Computed values

InGaZnO$_4$ (amorphous, low density, 4.75 g/cm³), O atom (bonded to 2 In and 1 Ga; 2.73 Å from the defect) at an O vacancy holding two H (charge 0; as two H on metals; the missing O was bonded to 1 In, 1 Ga and 1 Zn; nearest metals Ga at 2.0 Å, Zn at 2.2 Å, In at 2.2 Å, Ga at 3.0 Å and Zn at 3.7 Å)
functional: HSE06 on r2SCAN geometries
remark: such values missed their lab check; a learned potential made the glass; the sign means little, as η is near 1
¹⁷O quadrupole coupling C_Q (eQV_zz/h): -5.58 MHz